First-principles data

formula & case & theory & remark & result \\
\hline
gas-phase reaction TaEt5 → TaHEt4 + C2H4 & - & ωB97M(2)//PBE0-D3(BJ) & not checked against measurements & reaction enthalpy change, ΔH$_{rxn}$ (298 K) 106.5 kJ/mol \\
the gas-phase protolysis MoO2I2 + HCOOH → MoO2(HCOO)I + HI & - & PW6B95-D3(BJ)//ωB97X-D3(BJ) & the same calculation in ωB97M-V missed its lab check on transition metals' reaction enthalpies & enthalpy change from reactants to products at 298 K 33.1 kJ/mol \\
gas-phase reaction NiCp2 + H2O → NiCp(OH) + CpH & - & CCSD(T)//PBE0-D3(BJ) & not checked against measurements; the program warned about an electronic state & reaction enthalpy change, ΔH$_{rxn}$ (298 K) 123.0 kJ/mol \\
gas-phase reaction HfCp2Cl2 + B(OH)(OSiH3)2 → Hf(OB(OSiH3)2)CpCl2 + CpH & second reactant: a molecular model of boron's hydroxyl; surface modeled: silica & ωB97M-V//ωB97X-D3(BJ) & not checked against measurements & enthalpy change from reactants to products at 298 K -1.7 kJ/mol; molar Gibbs energy change on reaction at 100 °C and a pressure of 1 bar -8.7 kJ/mol; molar Gibbs energy change on reaction at 200 °C and a pressure of 1 bar -9.3 kJ/mol; molar Gibbs energy change on reaction at 300 °C and a pressure of 1 bar -9.7 kJ/mol; molar Gibbs energy change on reaction at 400 °C and a pressure of 1 bar -9.8 kJ/mol \\
the gas-phase reaction Ir(CH2CHCHCH2)Cp → Ir(CH2CHCHCH2) + Cp & - & RPBE//PBE0-D3(BJ) & not checked against measurements & molar enthalpy of reaction at 298 K 430.3 kJ/mol \\
the gas-phase reaction MoCl5 + cyclo[OSiH2OSiH2OSiH2OSiH2] → Mo(OSiH2OSiH2OSiH2OSiH2Cl)Cl4 & second reactant: a molecular model of a siloxane ring of four Si; surface modeled: silica & PBE0-D3(BJ)//ωB97X-D3(BJ) & not checked against measurements & enthalpy change from reactants to products at 298 K -39.3 kJ/mol \\
gas-phase reaction Ga(NEt2)3 → Ga(NHEt)(NEt2)2 + C2H4 & - & r²SCAN-D4//PBE0-D3(BJ) & not checked against measurements & reaction enthalpy change, ΔH$_{rxn}$ (298 K) 80.0 kJ/mol \\
the gas-phase reaction Al(CH3CH(CH3)O)Cl2 → Al(CH3CH(CH2)O)Cl + HCl & - & r²SCAN+rVV10//PBE0-D3(BJ) & not checked against measurements & molar enthalpy of reaction at 298 K 249.5 kJ/mol \\
gas-phase reaction IrI3 + H2 → IrHI2 + HI & - & PBE0-D3(BJ) & not checked against measurements; a ground state's spin is unsure & reaction enthalpy change, ΔH$_{rxn}$ (298 K) 27.3 kJ/mol; molar reaction entropy Δ_rS_m at 298 K and 1 bar 29 J/(mol K) \\
gas-phase reaction Hf(CH3O)3Cp + cyclo[OSiH2OSiH2] → Hf(OSiH2OSiH2(cyclo[CHCHCHCHCH]))(CH3O)3 & second reactant: a molecular model of a siloxane ring of two Si; surface modeled: silica & r²SCAN-D4//ωB97X-D3(BJ) & not checked against measurements & enthalpy change from reactants to products at 298 K -80.2 kJ/mol \\
gas-phase reaction Cu(dmap)2 → Cu(CH3N(CH2)CH2CH(CH3)O) + Hdmap & Hdmap: 1-dimethylamino-2-propanol, dmap: 1-dimethylamino-2-propoxide & r²SCAN-D4//PBE0-D3(BJ) & not checked against measurements & molar enthalpy of reaction at 298 K 223.7 kJ/mol \\
gas-phase reaction HiPr-amd → CH3CH(CH3)NHC(CH3)NH + CH3CHCH2 & HiPr-amd: N,N'-diisopropylacetamidine & r²SCAN+rVV10//PBE0-D3(BJ) & not checked against measurements & molar enthalpy of reaction at 298 K 78.8 kJ/mol \\
the gas-phase reaction SiCl(CH3)3 → Si(CH2)(CH3)2 + HCl & - & RPBE//PBE0-D3(BJ) & not checked against measurements & molar enthalpy of reaction at 298 K 286.6 kJ/mol \\
gas-phase oxidative addition Rh(C2H4)2(acac) + H2 → RhH2(C2H4)2(acac) & acac: acetylacetonate & r²SCAN-D4//ωB97X-D3(BJ) & the same calculation in ωB97M-V missed its lab check on transition metals' reaction enthalpies & enthalpy change from reactants to products at 298 K 20.6 kJ/mol \\
gas-phase reaction HfI4 + SiF(OH)(OSiH3)2 → Hf(OSiF(OSiH3)2)I3 + HI & second reactant: a molecular model of a silanol beside a fluoride; surface modeled: silica & PW6B95-D3(BJ)//ωB97X-D3(BJ) & not checked against measurements & enthalpy change from reactants to products at 298 K -35.4 kJ/mol \\
gas-phase reaction CHCOH → CHCO + H & - & r²SCAN-D4//PBE0-D3(BJ) & - & molar enthalpy of reaction at 298 K 257.6 kJ/mol \\
metathesis reaction SiCl(CH$_{3}$)$_{3}$ + Zn(C$_{2}$H$_{5}$)$_{2}$ → SiCl(CH$_{2}$CH$_{3}$)(CH$_{3}$)$_{2}$ + Zn(C$_{2}$H$_{5}$)(CH$_{3}$) in the gas phase & - & ωB97M-V//ωB97X-D3(BJ) & not checked against measurements & enthalpy change from reactants to products at 298 K -11.3 kJ/mol; molar Gibbs energy change on reaction at 100 °C and a pressure of 1 bar -17.0 kJ/mol; molar Gibbs energy change on reaction at 200 °C and a pressure of 1 bar -18.3 kJ/mol; molar Gibbs energy change on reaction at 300 °C and a pressure of 1 bar -19.6 kJ/mol; molar Gibbs energy change on reaction at 400 °C and a pressure of 1 bar -20.9 kJ/mol \\
gas-phase reaction Mg(NHtBu)2 → Mg(NH2)(NHtBu) + Me2C=CH2 & - & r²SCAN-D4//PBE0-D3(BJ) & not checked against measurements & reaction enthalpy change, ΔH$_{rxn}$ (298 K) 62.8 kJ/mol \\
gas-phase reaction Mg(Me-amd)2 + H2O → Mg(OH)(Me-amd) + HMe-amd & Me-amd: N,N'-dimethylacetamidinato & ωB97M-V//PBE0-D3(BJ) & not checked against measurements & reaction enthalpy change, ΔH$_{rxn}$ (298 K) 47.3 kJ/mol; free energy change ΔG for the reaction at 298 K, 1 bar 34 kJ/mol; free energy change ΔG for the reaction at 500 K, 1 bar 22 kJ/mol; free energy change ΔG for the reaction at 700 K, 1 bar 10 kJ/mol \\
gas-phase reaction CH3NH2 → CH3 + NH2 & - & r²SCAN+rVV10//PBE0-D3(BJ) & - & molar enthalpy of reaction at 298 K 323.4 kJ/mol \\
gas-phase reaction AsH2(OiPr) → AsH2(OH) + propene & - & CCSD(T)//PBE0-D3(BJ) & not checked against measurements & reaction enthalpy change, ΔH$_{rxn}$ (298 K) 67.7 kJ/mol \\
gas-phase reaction SiCl3(CH2CH2CH3) + cyclo[NHSiH2NHSiH2] → SiCl2(CH2CH2CH3)(NHSiH2NHSiH2Cl) & second reactant: a molecular model of a silazane ring of two Si; surface modeled: silicon nitride & PW6B95-D3(BJ)//ωB97X-D3(BJ) & not checked against measurements; a structure keeps a stray imaginary mode & enthalpy change from reactants to products at 298 K -114.9 kJ/mol \\
the gas-phase reaction cyclo[C(CH3)CH2CH2CHCHCH] → cyclo[C(CH3)CH2CHCHCHCH] + H & - & PBE0-D3(BJ) & - & molar enthalpy of reaction at 298 K 293.2 kJ/mol; ΔrS at 298 K, 1 bar 113 J/(mol K) \\
gas-phase reaction Ru(tmm)(CO)3 → Ru(tmm)(CO)2 + CO & tmm: trimethylenemethane & optB88-vdW//PBE0-D3(BJ) & the same calculation in ωB97M-V missed its lab check & molar enthalpy of reaction at 298 K 191.1 kJ/mol \\
the gas-phase reaction Zn(tBu)Cl → ZnHCl + Me2C=CH2 & - & ωB97M(2)//PBE0-D3(BJ) & not checked against measurements & reaction enthalpy change, ΔH$_{rxn}$ (298 K) 79.8 kJ/mol \\
formation of Mo(SiH$_{3}$O)$_{2}$I$_{2}$ from MoO$_{2}$I$_{2}$ and Si$_{2}$H$_{6}$ via gas-phase addition & - & PW6B95-D3(BJ)//ωB97X-D3(BJ) & not checked against measurements & enthalpy change from reactants to products at 298 K -186.0 kJ/mol \\
the gas-phase reaction Ru(Me-amd)2(CO)2 → Ru(Me-amd)(CH3)(CO)2 + CH3NCNCH3 & Me-amd: N,N'-dimethylacetamidinate & RPBE//PBE0-D3(BJ) & not checked against measurements & molar enthalpy of reaction at 298 K 116.8 kJ/mol \\
gas-phase reaction WOBr → WBr + O & - & optB88-vdW//PBE0-D3(BJ) & not checked against measurements & molar enthalpy of reaction at 298 K 771.1 kJ/mol \\
gas-phase reaction cyclo[C(C(CH2)(CH3))CHCHC(CH3)CHCH] → cyclo[C(C(CH2)(CH3))CHCHC(CH2)CHCH] + H & - & ωB97M-V//PBE0-D3(BJ) & not checked against measurements & molar enthalpy of reaction at 298 K 373.5 kJ/mol \\
ligand-exchange pathway from RuF₅ + SiH₂Cl₂ to RuHF₄ + SiHCl₂F in the gas phase & - & PW6B95-D3(BJ)//ωB97X-D3(BJ) & not checked against measurements & enthalpy change from reactants to products at 298 K -228.9 kJ/mol \\
gas-phase silylation reaction MoCl$_{4}$ + SiH$_{2}$Cl$_{2}$ → Mo(SiHCl$_{2}$)Cl$_{3}$ + HCl & - & PW6B95-D3(BJ)//ωB97X-D3(BJ) & not checked against measurements & enthalpy change from reactants to products at 298 K 73.8 kJ/mol \\
gas-phase reaction Al(acac)I2 → AlI2 + acac & acac: acetylacetonate & CCSD(T)//PBE0-D3(BJ) & not checked against measurements & molar enthalpy of reaction at 298 K 564.1 kJ/mol \\